Calculated properties

V_O with added F near the a-SiO2/a-InGaZnO4 interface (model 2) (2.3 Å deep in a-InGaZnO4, measured from interface 1) was studied in HSE (remark: one site in one model; the defect moves or rebonds away from this site; an unsure charge correction; a lower structure may be missing; not checked against measurements), where its E_b (positive if bound) vs. interstitial F 7.0 Å into amorphous InGaZnO4, E_F at the valence band maximum of amorphous InGaZnO4 equals 0.36 eV.